At the DFT (LDA) level, a (11$\bar{2}$0)-oriented cadmium tin arsenide surface (space group No. 166) (thickness t = 8.0 Å) (remark: doubtful: it includes the strain energy of another functional's geometry) shows a surface formation energy of 0.7 J m⁻².